Compound; System; Method; Remark; ⁶⁷Zn NMR quadrupolar coupling parameter C_Q [MHz]; Quadrupolar asymmetry parameter ηQ
amorphous mixed oxide of indium, gallium and zinc in the atomic proportions 1:1:4; "Zn atom (bonded to 4 O and 1 H; to 5 O without the defect; 1.90 Å from the defect) at an O vacancy holding one H (charge +1; as H on metal; the missing O was bonded to 2 In and 2 Zn; nearest metals In at 1.9 Å, Zn at 2.0 Å, Zn at 2.2 Å, In at 3.0 Å and Ga at 3.0 Å)"; r²SCAN; "such values missed their lab check; a learned potential made the glass"; 6.4; 0.70